Task: estimate the LDA result for vacancy-compensated Yb-doped ZrO2 (monoclinic, P21/c) with 18.8% Yb on cation sites and 4.69% vacancies on O sites (stress-free, Zr26Yb6O61 SQS supercell, one configuration) (remark: not checked against measurements; the polar phase is strongly distorted; the monoclinic phase is strongly distorted).
Answer: energy difference from the polar Pca2_1 phase, E − E(Pca2_1) -9.3 meV per formula unit

Q: What does r²SCAN give for an In atom (bonded to 6 O; to 5 O without the defect; 2.67 Å from the defect) at interstitial H (charge -1; as a hydroxyl; nearest metals Ga at 2.4 Å, Zn at 2.6 Å, Ga at 2.6 Å, In at 2.7 Å and In at 2.9 Å) in amorphous phase of InGaZnO4 (3 K/ps quench) (remark: such values missed their lab check, which had only other elements; a learned potential made the glass; metals trap two of the electrons, and in HSE06 such forms are almost never as stable as charge +1; includes a lasting rearrangement of the glass)?
A: The C_Q(¹¹⁵In) is -159 MHz and the quadrupole asymmetry parameter η is 0.83.

Q: What does RPBE//rev-vdW-DF2 give for cyclo[C(CH2CH3)(SiCl2)CHCHCHCH] adsorbed on Si-terminated IrSi(011) (axes b < a < c) (remark: the same calculation in rev-vdW-DF2 missed its lab check)?
A: The formation energy with CH4(g), SiH4(g), HCl(g) and H2(g) as reference species is 5.86 eV.

Task: estimate the rev-vdW-DF2//PBE0-D3(BJ) result for the gas-phase reaction AlH2(dmap) → AlH(CH3N(CH3)CH2CH(CH2)O) + H2 (dmap: 1-dimethylamino-2-propoxide) (remark: not checked against measurements).
Answer: reaction enthalpy Δ_rH at T = 298 K 119.6 kJ/mol

Task: estimate the HSE06 ΔSCF on r2SCAN+rVV10 geometries result for a surface Al atom (bonded to 3 O, and to Cl of the adsorbate; 0.5 Å above the adsorbate-free surface's top heavy atom) beside reacted Si2Cl6 (split into Cl5Si2 (on Al and O) and Cl (on Al)) on bare alpha-Al2O3 (0001) (coverage = 0.73/nm2) (remark: its lab check passed, but had no case like this; other products may be lower).
Answer: Al 2p3/2 binding energy shift relative to the substrate peak 0.16 eV

Q: What does HSE06-D3(BJ)//r2SCAN+rVV10 give for the etch step NF3(g) → F (on 1 Ge) + NF2 (near the surface, with no covalent bond to it) (NF3 breaking its N-F bond) on bare Ge(111), with adatoms and rest atoms (2×2) (1.66 nm² surface cell) (remark: not checked against measurements)?
A: The E_ads before reaction (negative = bound) is -0.15 eV.

Q: What does ωB97M-V/SMD//B3LYP-D4 with no outer waters give for the aqueous conversion of [Zr(NH2O)(OH)3(H2O)2] (distorted pentagonal bipyramidal, singlet, ligand bound by 1 O on N and 1 amine N) to [Zr(NH2OH)(OH)4] (trigonal bipyramidal, singlet, ligand bound by 1 O on N, protonated at amine N) (balanced by liquid water; ligand, in any protonation state: hydroxylamine) (remark: not checked against measurements)?
A: The standard Gibbs free energy change at 25 °C is 5.1 kJ/mol.

Task: estimate the r²SCAN result for a Ga atom (bonded to 5 O; 3.80 Å from the defect) at interstitial H (charge -1; as a hydroxyl; nearest metals Ga at 2.4 Å, In at 2.7 Å, In at 2.9 Å, Zn at 2.9 Å and In at 3.1 Å) in amorphous In-Ga-Zn oxide (In:Ga:Zn = 2:1:1) (remark: such values missed their lab check; a learned potential made the glass; the structure isn't a minimum in HSE06; it may ionize in a larger cell; metals trap two of the electrons, and in HSE06 such forms are almost never as stable as charge +1; includes a lasting rearrangement of the glass).
Answer: quadrupole interaction constant C_Q of the ⁷¹Ga nucleus 22.6 MHz and quadrupole asymmetry parameter η 0.59

Q: What does r2SCAN with HSE06 band edges give for B_Ge in rutile GeO2 (growth conditions chosen to minimise the dopant's formation energy, chemical potentials of -4.7 eV (B) and -3.25 eV (Ge) referenced to the elements) (remark: not checked against measurements)?
A: The energy of formation for net charge +3 with the electron chemical potential at the VBM is 1.96 eV, the energy of formation for net charge +2 with the electron chemical potential at the VBM is 2.31 eV, the energy of formation for net charge -1 with the electron chemical potential at the VBM is 5.25 eV and the formation energy (E_F = E_g/2) is 3.37 eV.

Q: What does r²SCAN give for an O atom (bonded to 3 In; 2.62 Å from the defect) at an O vacancy holding one H (charge +1; as H on metal; the missing O was bonded to 2 In and 2 Ga; nearest metals Ga at 1.8 Å, Ga at 2.1 Å, In at 2.5 Å, In at 2.5 Å and Zn at 3.2 Å) in amorphous In-Ga-Zn-O (In:Ga:Zn = 4:2:3) (remark: such values missed their lab check; a learned potential made the glass)?
A: The ¹⁷O quadrupolar coupling constant C_Q is 5.67 MHz and the quadrupole asymmetry parameter η is 0.14.

Task: estimate the harmonic transition-state theory on rev-vdW-DF2 result for cyclo[C(CH2CH3)(SiI3)CHCHCHCH]* decomposition to adsorbed ethylcyclopentadienyl and SiI3* over Si-terminated NiSi2(111) (remark: this method missed its lab check on barriers).
Answer: log10 k_fwd (s⁻¹) at 200 °C 5.6, log10 k_fwd (s⁻¹) at 300 °C 7.1, log10 k_fwd (s⁻¹) at 400 °C 8.1, log10 of the site-normalized backward rate constant in s⁻¹ at unit coverages, 300 °C -4.9 and log₁₀ of the surface reaction probability per collision from the gas phase at 300 °C -3.8

Task: estimate the LAK result for NaAuIn2 in Cmcm (r2SCAN cell and atomic positions, with b > c > a).
Answer: G/A (ballistic) across (111) 0.417 ×10¹⁵ S/m²